Relaxed structures from a DFT study of the etch step *NH + HCl(g) → Cl (on 2 Mo) + *NH-H (HCl splitting its H-Cl bond; once the site has reacted with 1 HCl) on bare β-Mo2N(001)

They can include metastable forms and reference structures, such as a clean host or a free molecule. Learned potentials proposed many of the starting structures, and made any amorphous part.

A slab (Cl2H2Mo64N32, net moment 0.1 μB), relaxed in r2SCAN+rVV10 with the first 48 atoms held:
100
Lattice="12.0144 0 0 0 12.0144 0 0 0 22.5" pbc="T T F"
Mo 3.004 0 6
Mo 9.011 0 6
Mo 0 3.004 6
Mo 6.007 3.004 6
Mo 3.004 6.007 6
Mo 9.011 6.007 6
Mo 0 9.011 6
Mo 6.007 9.011 6
N 4.505 1.502 6.111
N 10.513 1.502 6.111
N 1.502 4.505 6.111
N 7.509 4.505 6.111
N 4.505 7.509 6.111
N 10.513 7.509 6.111
N 1.502 10.513 6.111
N 7.509 10.513 6.111
Mo 0 0 6.221
Mo 6.007 0 6.221
Mo 3.004 3.004 6.221
Mo 9.011 3.004 6.221
Mo 0 6.007 6.221
Mo 6.007 6.007 6.221
Mo 3.004 9.011 6.221
Mo 9.011 9.011 6.221
Mo 1.502 1.502 7.975
Mo 7.509 1.502 7.975
Mo 4.505 4.505 7.975
Mo 10.513 4.505 7.975
Mo 1.502 7.509 7.975
Mo 7.509 7.509 7.975
Mo 4.505 10.513 7.975
Mo 10.513 10.513 7.975
N 3.004 0 8.085
N 9.011 0 8.085
N 0 3.004 8.085
N 6.007 3.004 8.085
N 3.004 6.007 8.085
N 9.011 6.007 8.085
N 0 9.011 8.085
N 6.007 9.011 8.085
Mo 4.505 1.502 8.196
Mo 10.513 1.502 8.196
Mo 1.502 4.505 8.196
Mo 7.509 4.505 8.196
Mo 4.505 7.509 8.196
Mo 10.513 7.509 8.196
Mo 1.502 10.513 8.196
Mo 7.509 10.513 8.196
Mo 3.02 3.02 10.041
N 4.513 4.51 10.046
Mo 0.013 0 10.132
N 1.504 1.501 10.116
N 7.515 1.504 10.066
Mo 8.978 3.008 10.147
N 10.527 4.526 10.073
N 7.489 7.478 10.07
N 1.55 7.552 10.124
N 4.515 10.512 10.073
N 10.497 10.492 10.098
Mo 6.018 12.004 10.145
Mo 0.024 6.024 10.197
Mo 6.017 5.974 10.179
Mo 8.996 8.976 10.162
Mo 3.001 0.018 10.296
Mo 6.011 3.002 10.294
Mo 12.013 3.004 10.289
Mo 3.012 6.028 10.298
Mo 9.007 5.986 10.303
Mo 3.042 9.024 10.265
Mo 6.017 9.014 10.307
Mo 11.979 8.967 10.301
Mo 9.024 12.007 10.287
Mo 1.363 10.724 11.848
Mo 10.548 1.418 11.893
Mo 4.522 1.49 11.927
Mo 1.49 4.393 11.98
Mo 10.433 4.446 12.05
Mo 4.53 4.545 12.04
Mo 7.514 4.5 11.962
Mo 4.556 7.493 12.001
Mo 10.557 7.58 12.002
Mo 7.515 10.512 11.957
Mo 7.497 1.514 12.052
N 3.054 2.946 12.105
Mo 1.312 7.329 12.12
Mo 7.501 7.534 12.058
Mo 4.518 10.489 12.069
Mo 10.585 10.617 12.092
Mo 1.333 1.431 12.157
N 9.002 2.941 12.341
N 11.903 5.839 12.323
N 9.03 9.063 12.306
N 6.014 12.001 12.328
N 6.044 6.001 12.378
N 3.071 8.931 12.543
N 11.931 0.019 13.027
H 2.651 8.992 13.477
H 11.9 0.056 14.052
Cl 0.927 3.031 14.119
Cl 11.999 8.25 14.108

A slab (Cl2H2Mo64N32), relaxed in r2SCAN+rVV10 with the first 48 atoms held:
100
Lattice="12.0144 0 0 0 12.0144 0 0 0 22.5" pbc="T T F"
Mo 3.004 0 6
Mo 9.011 0 6
Mo 0 3.004 6
Mo 6.007 3.004 6
Mo 3.004 6.007 6
Mo 9.011 6.007 6
Mo 0 9.011 6
Mo 6.007 9.011 6
N 4.505 1.502 6.111
N 10.513 1.502 6.111
N 1.502 4.505 6.111
N 7.509 4.505 6.111
N 4.505 7.509 6.111
N 10.513 7.509 6.111
N 1.502 10.513 6.111
N 7.509 10.513 6.111
Mo 0 0 6.221
Mo 6.007 0 6.221
Mo 3.004 3.004 6.221
Mo 9.011 3.004 6.221
Mo 0 6.007 6.221
Mo 6.007 6.007 6.221
Mo 3.004 9.011 6.221
Mo 9.011 9.011 6.221
Mo 1.502 1.502 7.975
Mo 7.509 1.502 7.975
Mo 4.505 4.505 7.975
Mo 10.513 4.505 7.975
Mo 1.502 7.509 7.975
Mo 7.509 7.509 7.975
Mo 4.505 10.513 7.975
Mo 10.513 10.513 7.975
N 3.004 0 8.085
N 9.011 0 8.085
N 0 3.004 8.085
N 6.007 3.004 8.085
N 3.004 6.007 8.085
N 9.011 6.007 8.085
N 0 9.011 8.085
N 6.007 9.011 8.085
Mo 4.505 1.502 8.196
Mo 10.513 1.502 8.196
Mo 1.502 4.505 8.196
Mo 7.509 4.505 8.196
Mo 4.505 7.509 8.196
Mo 10.513 7.509 8.196
Mo 1.502 10.513 8.196
Mo 7.509 10.513 8.196
Mo 3.03 3.007 10.029
Mo 0.019 0 10.137
N 1.495 1.504 10.103
N 7.519 1.49 10.06
Mo 9.005 2.997 10.061
N 4.515 4.499 10.056
N 10.5 4.498 10.06
N 1.498 7.507 10.08
N 7.49 7.49 10.07
N 4.513 10.525 10.079
N 10.506 10.505 10.102
Mo 6.015 0.023 10.203
Mo 5.989 6.001 10.194
Mo 11.977 5.997 10.197
Mo 3.007 9.014 10.152
Mo 8.995 9.011 10.165
Mo 6.012 2.996 10.302
Mo 11.998 2.954 10.306
Mo 2.991 5.997 10.291
Mo 9.012 5.992 10.304
Mo 0.002 9.016 10.299
Mo 6.014 9.008 10.298
Mo 2.98 12.008 10.267
Mo 9.006 11.997 10.31
Mo 1.525 4.528 11.919
Mo 7.501 4.486 11.946
Mo 1.373 10.548 11.946
Mo 4.434 1.51 12.011
Mo 10.6 1.54 12.048
Mo 4.589 4.552 12.049
Mo 4.504 7.512 11.961
Mo 10.504 7.535 11.964
Mo 7.505 10.491 11.973
Mo 1.46 1.346 12.148
Mo 7.442 1.465 12.056
N 8.97 2.995 12.141
N 2.971 3.062 12.078
Mo 10.625 4.487 12.092
Mo 1.542 7.492 12.061
Mo 7.544 7.515 12.054
Mo 4.526 10.438 12.066
Mo 10.598 10.596 12.096
H 3.075 11.738 12.139
N 2.976 8.998 12.334
N 9.05 9.058 12.338
N 0.011 6.056 12.365
N 6.039 6.053 12.38
N 5.996 11.981 12.377
N 11.95 0.016 12.995
H 11.977 0.042 14.021
Cl 11.19 3.076 14.094
Cl 2.915 1.147 14.236

A slab (ClHMo64N32, net moment 0.1 μB), relaxed in r2SCAN+rVV10 with the first 48 atoms held:
98
Lattice="12.0144 0 0 0 12.0144 0 0 0 22.5" pbc="T T F"
Mo 3.004 0 6
Mo 9.011 0 6
Mo 0 3.004 6
Mo 6.007 3.004 6
Mo 3.004 6.007 6
Mo 9.011 6.007 6
Mo 0 9.011 6
Mo 6.007 9.011 6
N 4.505 1.502 6.111
N 10.513 1.502 6.111
N 1.502 4.505 6.111
N 7.509 4.505 6.111
N 4.505 7.509 6.111
N 10.513 7.509 6.111
N 1.502 10.513 6.111
N 7.509 10.513 6.111
Mo 0 0 6.221
Mo 6.007 0 6.221
Mo 3.004 3.004 6.221
Mo 9.011 3.004 6.221
Mo 0 6.007 6.221
Mo 6.007 6.007 6.221
Mo 3.004 9.011 6.221
Mo 9.011 9.011 6.221
Mo 1.502 1.502 7.975
Mo 7.509 1.502 7.975
Mo 4.505 4.505 7.975
Mo 10.513 4.505 7.975
Mo 1.502 7.509 7.975
Mo 7.509 7.509 7.975
Mo 4.505 10.513 7.975
Mo 10.513 10.513 7.975
N 3.004 0 8.085
N 9.011 0 8.085
N 0 3.004 8.085
N 6.007 3.004 8.085
N 3.004 6.007 8.085
N 9.011 6.007 8.085
N 0 9.011 8.085
N 6.007 9.011 8.085
Mo 4.505 1.502 8.196
Mo 10.513 1.502 8.196
Mo 1.502 4.505 8.196
Mo 7.509 4.505 8.196
Mo 4.505 7.509 8.196
Mo 10.513 7.509 8.196
Mo 1.502 10.513 8.196
Mo 7.509 10.513 8.196
Mo 0.014 0.006 10.138
N 1.504 1.498 10.114
N 7.511 1.5 10.071
Mo 3.012 3.024 10.058
N 4.504 4.516 10.056
N 10.516 4.504 10.064
N 1.501 7.513 10.073
N 7.49 7.489 10.076
Mo 3.019 9 10.148
N 4.507 10.509 10.07
N 10.505 10.504 10.107
Mo 8.998 3.011 10.152
Mo 0.017 6.005 10.184
Mo 5.993 6.001 10.198
Mo 9.002 8.998 10.169
Mo 6.014 12.007 10.176
Mo 9.027 0.008 10.296
Mo 0.013 3.015 10.295
Mo 5.998 2.992 10.296
Mo 3.008 6.017 10.307
Mo 9.019 6.005 10.301
Mo 0.011 9.035 10.306
Mo 5.998 9.001 10.307
Mo 2.97 12.006 10.307
Mo 10.553 1.405 11.911
Mo 4.519 1.502 11.935
Mo 1.461 4.408 11.985
Mo 7.511 4.495 11.963
Mo 4.5 7.514 11.971
Mo 10.5 7.52 11.961
Mo 7.521 10.502 11.953
Mo 1.416 10.599 11.956
Mo 7.484 1.527 12.057
N 3.048 2.965 12.12
Mo 4.573 4.536 12.054
Mo 10.493 4.543 12.052
Mo 1.521 7.511 12.06
Mo 7.544 7.529 12.064
Mo 4.505 10.511 12.058
Mo 10.601 10.612 12.104
Mo 1.336 1.456 12.159
N 9.047 2.983 12.317
N 0 6.021 12.343
N 2.975 9.047 12.324
N 9.059 9.06 12.338
N 6.04 6.039 12.375
N 6.021 11.999 12.358
N 12.002 11.999 13.019
H 11.974 0.03 14.044
Cl 0.879 3.043 14.129
